First-principles data

According to a mean-field microkinetic model on optB88-vdW//rev-vdW-DF2 (worse than guessing on published processes), thermal ALD of Ir on Ir(111) from IrH(PF3)4, then O2, then NH3 (doses: 10 Pa for 2 s then 100 Pa for 10 s then 100 Pa for 10 s, with 5 s purges) (remark: this model missed its lab check) has a T_min of the ALD window (scan range 50–400 °C) of 50 °C.

At the r2SCAN+rVV10 level, adsorption structure of Si2Cl6 on bare, non-hydroxylated m-HfO2(-111) (coverage 0.76 per nm², intact) (remark: at best metastable, as a reacted form is lower in r2SCAN+rVV10) shows an E_def(surface) of 1.70 eV, an adsorbate deformation energy of 3.39 eV, an interaction energy (E_int) of the distorted fragments, adsorbate and surface of -7.57 eV and a nonlocal correlation contribution to the adsorption energy (dispersion) of -0.84 eV.

According to r2SCAN+rVV10, the etch step (*Si)2SiBr2 + HBr(g) → (*Si)SiBr3 + *SiH (HBr breaking the Si-Si back bond; once the site has reacted with 1 HBr) on mono-Br-terminated Si(111), one Br per top-layer Si (1.15 nm² cell) (remark: this method missed its lab check on barriers; a barrierless path may exist; a higher saddle may lie on the way; includes the strain of a crowded layer; other bonds change too; the saddle covers only a later part of the step; the saddle covers only part of the step) has a transition-state energy relative to the final state, ETS − EFS of 1.93 eV.

At the HSE06 (partly with r2SCAN force constants) + T-matrix and Boltzmann transport level, oxygen on the arsenic site in cubic boron arsenide (space group F-43m) (charge +1, O relaxed off the site, no free-carrier scattering) (remark: the same calculation in r2SCAN missed its lab check on dopants that give free carriers; from a small supercell, whose images affect the defect strongly) shows a concentration of defects at which the phonon thermal conductivity at 300 K falls by 10% of 2.7e+17 cm⁻³ and a concentration of defects at which the phonon thermal conductivity at 300 K falls by 50% of 2.7e+18 cm⁻³.

At the harmonic transition-state theory on rev-vdW-DF2 level, the surface reaction Ru(cyclo[C(CHCH3)CHCHCHCHCH])(chd)(ads) → Ru(chd)(ads) + cyclo[C(CHCH3)CHCHCHCHCH](ads) on Ru(10-11) (chd: 1,3-cyclohexadiene) (remark: this method missed its lab check on barriers; no saddle, and the path may rise further) shows a log10 of the forward rate coefficient in s⁻¹ at 200 °C of 9.8, a log10 of the forward rate coefficient in s⁻¹ at 300 °C of 10.3, a log10 of the forward rate coefficient in s⁻¹ at 400 °C of 10.6 and a common logarithm of the rate constant of the back reaction in s⁻¹ per site, at 300 °C and unit coverages of 7.2.

At the r2SCAN level, an O atom (bonded to 3 In and 1 Ga at 1.92 to 2.27 Å) in underdense amorphous InGaZnO4 of density 5.53 g/cm³ (defect-free, quenched sample 3) (remark: such values missed their lab check; a learned potential made the glass) shows a nuclear quadrupole coupling constant C_Q of ¹⁷O of 1.43 MHz and an electric-field-gradient (EFG) asymmetry η of 0.42.

According to PBE0-D3(BJ), the gas-phase reaction PH3 + H2O → PH2(OH) + H2 (remark: not checked against measurements; the barrier from the reactants' complex may be much higher) has an enthalpy of activation at 298 K (one step, relative to separated reactants) of 260.3 kJ/mol and a ΔS‡ (298 K, 1 bar), one step, relative to separated reactants of -134 J/(mol K).

At the LAK ΔSCF on r2SCAN geometries level, an O atom (bonded to 1 W at 2.00 Å and 3 Zr at 2.12 to 2.44 Å; 1.9 Å into the orthorhombic Hf0.5Zr0.5O2 from the electrode's outer plane that the polarization points away from) in a stack of orthorhombic Hf0.5Zr0.5O2 between W(001) electrodes (remark: atoms' shifts narrowly missed their lab check; one small model of the interface; the shift's zero is unsure by a few tenths of an eV) shows an O 1s core-level shift (CLS) from the BE averaged over sites in orthorhombic Hf0.5Zr0.5O2 between 3 and 5.5 Å from the metal of -0.43 eV.

According to rev-vdW-DF2, the decomposition step of surface-bound cyclic CH(SiH2)CHCHCHCH to cyclic CH(SiH)CHCHCHCH plus adsorbed H on Ni/Si-terminated NiSi(111) (remark: the surface itself rearranges; a lower path, on which other bonds change too, may exist) has a silicon-hydrogen distance in the activated complex (bond being broken) of 2.20 Å, an abs(ν_imag) at the TS, rigid slab of 377 cm^-1, a q_ads(TS), net Bader charge of -1.77 e and a ZPE(TS) − ZPE(reactant state) of -0.07 eV.

According to r2SCAN on r2SCAN+rVV10 geometries, a substrate-free Hf0.5Zr0.5O2 film with a thickness of 10 cation layers, cut parallel to the (101) plane of the polar Pca21 crystal (polar axis c, Hf and Zr in alternate planes, bare) (remark: not checked against measurements; includes the effect of the field from its faces' net charge) has a surface excess energy per unit area relative to the parent crystal, averaged over both sides of 2.006 J m-2 and a total energy relative to the bulk m-phase (P21/c) of 515.3 meV per cation.

According to PBEsol, a single Co adatom on Cu(100) with Sn in a quarter of its top layer (remark: the same calculation in r2SCAN+rVV10 missed its lab check on metal adatoms; the adatom is metastable, as it's lower once it enters or rearranges the surface; the added element's arrangement is assumed) has an adatom adsorption energy, E_ads = E(slab+atom) − E(slab) − E(atom) of -3.490 eV.

At the r2SCAN+rVV10 level, single Rh adatom on a free-standing h-BN monolayer containing a divacancy (at the transition state for passing through) shows an out-of-plane distance from the centre plane of the sheet of 0.24 Å, an atoms-in-molecules (AIM) charge on Rh of 0.41 e, a Hirshfeld magnetic moment of Rh of 0.75 μB, a net spin moment of 1 μB, a nearest-neighbour Rh–N distance of 1.92 Å and a nearest-neighbour Rh–B distance of 1.95 Å.